Simulation summary

Mg(XeF2)2(AsF6)2 (Pbam); r²SCAN+rVV10; average volume per atom 15.8 Å³/atom
ScAsSe3 (R3m); vdW-DF-cx; calculated density 5.20 g/cm³; formation energy with respect to competing phases 26 meV/atom
NiPdO3 (R-3), double counting: following, bands: r2scan, kelvin: 600, wavelength: 633; r²SCAN+DMFT at 600 K with no U on the anions, paramagnetic, at long wavelengths; long-wavelength index of refraction from dynamical mean-field theory 3.34
Nb2BS (P6_3/mmc); r²SCAN; calculated density 6.68 g/cm³; formation energy with respect to competing phases -12 meV/atom; atomisation energy per atom 6.52 eV per atom; DOS at E_F 0.32 per eV per atom